Simulation summary

At the r²SCAN level, GaZnCo2Pt2Hf2 (space group P-4m2, no. 115) (P = 3 GPa) shows a computed E_gap of 0.0 eV.

At the r²SCAN level, C7H4NiO2S7 (space group C2/c, no. 15) shows a hole conductivity effective mass (directional harmonic mean) of 3.969 mₑ.

At the optB88-vdW level, ordered Hf0.5Zr0.5Fe2 (space group F-43m, no. 216) (remark: doubtful: it includes the strain energy of another functional's geometry) shows a formation energy per atom of -0.3 eV atom⁻¹.

According to HSE, Ag2Te3 (space group Immm, no. 71) has a computed E_gap of 0.0 eV.

According to GGA-PBEsol, ZnMg4SeTe4 (space group Cm, no. 8) (biaxially strained by +0.75% in the (001) plane) has a conduction-band effective mass of 0.15 mₑ.

According to GGA-PBEsol, Ni4PdCoPt2Si4 (space group Amm2, no. 38) (biaxially strained by +1% in the (001) plane) has a V/N of 12 Å³/atom.

According to GGA-PBEsol, Au5AgP (space group P4/mmm, no. 123) (remark: without LO-TO splitting) has a highest-frequency Γ mode without LO–TO splitting of 216 cm^-1.

According to GGA-PBEsol, Al4Mn3PdY2 (space group P-4m2, no. 115) has a net spin moment of 0.9 μB/atom.